DFT results

C12O12Ru4S4 [#217], at 4.5 GPa; r2SCAN+rVV10 (remark: doubtful); shortest distance from C to its first shell of neighbours 1.139 Å; longest distance from C to its first shell of neighbours 1.139 Å
Pb2Hg2ZnSe5 [I-4m2]; DFT-HSE06; theoretical smallest direct gap 1.219 eV
Hf2VS2Se4 [P-3m1], +0.8% uniaxial strain along [0001]; HSE06+D3(BJ); volume 21.6 Å³/atom
YScAlIn3Te6 [C2], C2 order with 53% unlike pairs; DFT-r2SCAN; volume 31.1 Å³/atom